Simulation summary

Formula  Space group  System  Functional  Result
Ga4TeSeS2  #156  Si substituting for Ga (site 4 of 4), 1 out of 16  PBE+D3(BJ)  unit-cell parameter a 3.784 Å; length of lattice vector c 15.80 Å; mean dopant–neighbour distance over the 4 closest atoms 2.289 Å; ΔV_atom/V_atom -0.467 %
Mo4SSe4Te3  P3m1  Sc substituting for Mo (site 1 of 4), 1 in 12  rev-vdW-DF2  unit-cell parameter a 3.386 Å; length of lattice vector c 26.64 Å; mean dopant–neighbour distance over the 6 closest atoms 2.738 Å; ΔV_atom/V_atom 1.211 %